Q: What does r²SCAN+rVV10 give for tricarbonyl(trimethylenemethane)ruthenium adsorbed on a full inhibitor layer of aniline (bound by aniline → C6H6N* + ½ H2; 2.6 per nm²), less one molecule per cell, on bare Mo(110) (1.54 nm² cell) (remark: the adsorbed molecule has taken so much charge that it has all but reacted)?
A: The minimum interatomic distance between C of the adsorbed molecule and Mo of the substrate surface is 2.13 Å, the height of the precursor's Ru relative to the undisturbed layer's topmost non-H atom is 0.1 Å and the net QTAIM (Bader) charge of the adsorbed species is -3.12 e.